PBEsol+SOC gives CoPd (Pmma, orthorhombic) (-1.5% (001) biaxial strain) a near-Fermi-level density of states (DOS, window half-width ≈ 0.2 eV) of 1.037 states/eV per atom, a maximum spin magnetic moment on a single atom of 1.880 Bohr magnetons and a maximum absolute m_orb over all atomic sites of 0.083 Bohr magnetons. Measurements on unstrained CoPd (phase not stated) find an ordered moment of 1.97 μB (for Co, neutron diffraction).
DFT (r2SCAN) gives Mn4Ni5 (I4/mmm, tetragonal) (-3% (001) biaxial strain) (remark: not the ground state) a near-Fermi-level density of states (DOS, window half-width ≈ 0.2 eV) of 0.668 states/eV per atom, a spin polarization ratio near the Fermi energy of -50.53 % and a maximum spin magnetic moment on a single atom of 3.640 Bohr magnetons.
AM05 predicts that Nb2TaV2Al (C2/m, monoclinic) (+4.5% shear deformation between [001] and [010]) has a near-Fermi-level density of states (DOS, window half-width ≈ 0.2 eV) of 0.980 states/eV per atom.
rSCAN gives VAu (P4/mmm, tetragonal) (+3% [001] uniaxial strain) a near-Fermi-level density of states (DOS, window half-width ≈ 0.2 eV) of 1.105 states/eV per atom and a mean carrier speed at the Fermi energy of 3.692 10⁵ m/s.
SG4 predicts that Pt2Ga2Sn (P-3m1, trigonal) has a near-Fermi-level density of states (DOS, window half-width ≈ 0.2 eV) of 0.237 states/eV per atom.
HSE06+D3(BJ) predicts that CoSnBi (R-3m) has a near-Fermi-level density of states (DOS, window half-width ≈ 0.2 eV) of 0.449 states/eV per atom.
DFT (r2SCAN) predicts that Ca2Au3Ga (R-3m, rhombohedral) (using the Ca2Pd3Ga cell parameters) has a near-Fermi-level density of states (DOS, window half-width ≈ 0.2 eV) of 0.402 states/eV per atom, a shear modulus (VRH average) of 43.06 GPa, a modulus of elasticity (Hill average) of 116.5 GPa, a c11 of 184.5 GPa, a c12 of 94.20 GPa and a c13 of 106.8 GPa.
WC predicts that ZrHfMoN3 (I4mm) has a near-Fermi-level density of states (DOS, window half-width ≈ 0.2 eV) of 0.464 states/eV per atom.
DFT (PBEsol) predicts that Ce4IrSeS2 (P2/m, monoclinic) (using the La4IrSeS2 cell parameters) has a near-Fermi-level density of states (DOS, window half-width ≈ 0.2 eV) of 3.949 states/eV per atom, a spin polarization ratio near the Fermi energy of 69.16 % and a maximum spin magnetic moment on a single atom of 0.793 Bohr magnetons.
WC predicts that NbW2Ge2Si4 (Fmm2, orthorhombic) has a near-Fermi-level density of states (DOS, window half-width ≈ 0.2 eV) of 0.287 states/eV per atom.
optB88-vdW predicts that ScTaPt4Ga2 (P-6m2) (at 3 GPa) has a near-Fermi-level density of states (DOS, window half-width ≈ 0.2 eV) of 0.455 states/eV per atom.
hybrid DFT (HSE06) gives YSi2 (P6/mmm) a near-Fermi-level density of states (DOS, window half-width ≈ 0.2 eV) of 0.551 states/eV per atom and a mean carrier speed at the Fermi energy of 7.437 10⁵ m/s.
BEEF-vdW predicts that Fe8Ag (I4/mmm, tetragonal) (in the ferromagnetic phase) has a near-Fermi-level density of states (DOS, window half-width ≈ 0.2 eV) of 0.832 states/eV per atom, a spin polarization ratio near the Fermi energy of -60.63 % and a maximum spin magnetic moment on a single atom of 2.591 Bohr magnetons.
r²SCAN+rVV10 gives Cu6GaSb (Pmm2, orthorhombic) (+4.5% shear deformation between [001] and [100]) a near-Fermi-level density of states (DOS, window half-width ≈ 0.2 eV) of 0.259 states/eV per atom.
DFT (LDA) predicts that HfNbF6 (Fm-3m, cubic) (+0.5% (111) biaxial strain) has a near-Fermi-level density of states (DOS, window half-width ≈ 0.2 eV) of 1.260 states/eV per atom.
mBEEF predicts that ReFe (Pmma, orthorhombic) has a near-Fermi-level density of states (DOS, window half-width ≈ 0.2 eV) of 0.886 states/eV per atom and a mean carrier speed at the Fermi energy of 4.024 10⁵ m/s.
DFT (PBEsol) predicts that MnFe4Co2Pt (I4/mmm, tetragonal) (using the MnFe4Co2Ni cell parameters) has a near-Fermi-level density of states (DOS, window half-width ≈ 0.2 eV) of 1.026 states/eV per atom, a spin polarization ratio near the Fermi energy of -31.68 %, a maximum spin magnetic moment on a single atom of 2.553 Bohr magnetons and an orbital part of the moment on the most strongly magnetic element of 0.057 Bohr magnetons.
DFT (r2SCAN) predicts that VPtAl (P6_3/mmc, hexagonal) (using the MnPtAl cell parameters) has a near-Fermi-level density of states (DOS, window half-width ≈ 0.2 eV) of 0.929 states/eV per atom, a spin polarization ratio near the Fermi energy of 59.77 %, a shear modulus (VRH average) of 30.65 GPa, a modulus of elasticity (Hill average) of 86.51 GPa, a c11 of 304.2 GPa and a c12 of 156.7 GPa.
rSCAN predicts that MgZrIn (P4/nmm, tetragonal) has a near-Fermi-level density of states (DOS, window half-width ≈ 0.2 eV) of 0.610 states/eV per atom.
LDA (VWN) predicts that SrGa4Ge3 (P4/mmm, tetragonal) has a near-Fermi-level density of states (DOS, window half-width ≈ 0.2 eV) of 0.468 states/eV per atom.
hybrid DFT (HSE06) gives Ca2Pd2Ag (C2/c, monoclinic) a near-Fermi-level density of states (DOS, window half-width ≈ 0.2 eV) of 0.277 states/eV per atom.
DFT (PBEsol) predicts that Cd3SnSe2Te2 (R3m, rhombohedral) (using the Pb3SnSe2Te2 cell parameters) has a near-Fermi-level density of states (DOS, window half-width ≈ 0.2 eV) of 0.079 states/eV per atom.
MS2 predicts that Ge2SnTe4 (C2/m, monoclinic) has a near-Fermi-level density of states (DOS, window half-width ≈ 0.2 eV) of 0.401 states/eV per atom.
BEEF-vdW predicts that SrHg2InBi (C2/m, monoclinic) (+2% (010) biaxial strain) has a near-Fermi-level density of states (DOS, window half-width ≈ 0.2 eV) of 0.287 states/eV per atom and a ⟨σ∥⟩ (tension positive) of 0.514 GPa.
SCAN+rVV10 predicts that NbW4Mo5 (P4/mmm) (+2% uniaxial strain along [001]) has a near-Fermi-level density of states (DOS, window half-width ≈ 0.2 eV) of 0.572 states/eV per atom.
DFT (r2SCAN) predicts that TiPd2In (P4/mmm, tetragonal) has a near-Fermi-level density of states (DOS, window half-width ≈ 0.2 eV) of 0.551 states/eV per atom, a mean carrier speed at the Fermi energy of 3.663 10⁵ m/s, a shear modulus (VRH average) of 38.83 GPa, a modulus of elasticity (Hill average) of 106.7 GPa, a c11 of 175.4 GPa and a c12 of 146.0 GPa.
DFT (LDA) predicts that Mg2Pt4B (Cmmm, orthorhombic) (at 3 GPa) has a near-Fermi-level density of states (DOS, window half-width ≈ 0.2 eV) of 0.300 states/eV per atom.
LAK gives Al2Au2Sn (P3m1, trigonal) a near-Fermi-level density of states (DOS, window half-width ≈ 0.2 eV) of 0.355 states/eV per atom.
DFT (r2SCAN) predicts that W2CrTe4Se2 (P3m1) has a near-Fermi-level density of states (DOS, window half-width ≈ 0.2 eV) of 0.361 states/eV per atom, a spin polarization ratio near the Fermi energy of 55.46 % and a maximum spin magnetic moment on a single atom of 2.842 Bohr magnetons.
DFT (LDA) predicts that CuZn7 (Fm-3m, cubic) has a near-Fermi-level density of states (DOS, window half-width ≈ 0.2 eV) of 0.297 states/eV per atom.
SCAN+rVV10 predicts that Cs3In3As2 (R-3m, rhombohedral) (using the Cs3In3P2 cell parameters) (remark: doubtful: the average over energy may be far from the value at the Fermi level itself, and can even change the other way) has a near-Fermi-level density of states (DOS, window half-width ≈ 0.2 eV) of 1.079 states/eV per atom.
TASK predicts that Re2MoSe2Te4 (P3m1, trigonal) has a near-Fermi-level density of states (DOS, window half-width ≈ 0.2 eV) of 0.329 states/eV per atom, a spin polarization ratio near the Fermi energy of 78.80 % and a maximum spin magnetic moment on a single atom of 1.194 Bohr magnetons.